DFT results

an O vacancy near the interface of HfSiO4 on Si(001), 0.8 Å into the amorphous HfSiO4 from interface 1, the upper (001) face of Si against HfSiO4, at a site bonded to 2 Si by r²SCAN (remark: one site in one model; shallow levels aren't counted; a nearby site is lower; a lower state of another sort isn't counted) → charge state of lowest formation energy over the whole Si band gap 0.00 e
near-interface V_O in the nitrided-SiO2-on-Si(001) system, 1.1 Å into the amorphous SiO2 from interface 1, at a site bonded to 2 Si by HISS (remark: one site in one model; shallow levels aren't counted) → charge state of lowest formation energy over the whole Si band gap 0.00 e
P-substituted Si dangling bond with N_2O back-bonds near the Si2N2O/Si(001) interface, 3.4 Å into the amorphous Si2N2O from interface 2 by HISS (remark: one site in one model; shallow levels aren't counted) → charge state of lowest formation energy over the whole Si band gap 0.00 e